Calculated properties

CuGeBi (#216)
functional: optB88-vdW
average DOS within approximately ±0.2 eV of the Fermi level: 0.348 states/eV per atom
average v_F: 6.697 10⁵ m/s

CuSiO₃ (#148)
functional: WC
average DOS within approximately ±0.2 eV of the Fermi level: 0.537 states/eV per atom
spin polarization near E_F: -99.67 %
maximum site-projected spin moment: 0.627 μ_B

TiIrCo₄ (#216)
functional: PBEsol+SOC
average DOS within approximately ±0.2 eV of the Fermi level: 1.265 states/eV per atom
maximum site-projected spin moment: 1.482 μ_B
magnitude of the largest atomic orbital magnetic moment: 0.090 μ_B

PtPd₂ (#63), uniaxially strained by -1.5% along [001]
functional: AM05
average DOS within approximately ±0.2 eV of the Fermi level: 1.959 states/eV per atom

CsCo₂P₂ (#139), uniaxially strained by +1.6% along [001]
functional: r2SCAN
average DOS within approximately ±0.2 eV of the Fermi level: 0.423 states/eV per atom
strain energy per atom: 1.149 meV atom⁻¹
σ (uniaxial, tension positive): 1.225 GPa

Ti₂Sn (#194), biaxially strained by +3% in the (0001) plane, cell otherwise fixed
functional: PBEsol
average DOS within approximately ±0.2 eV of the Fermi level: 0.694 states/eV per atom
strain energy per atom: 30.66 meV atom⁻¹
half-trace of the in-plane stress tensor (compression negative): 8.478 GPa

Sc₂Ru₄ZnGa (#123)
functional: WC
average DOS within approximately ±0.2 eV of the Fermi level: 1.123 states/eV per atom

Pd₂Ni₃In₃ (#189)
functional: PBEsol
average DOS within approximately ±0.2 eV of the Fermi level: 0.501 states/eV per atom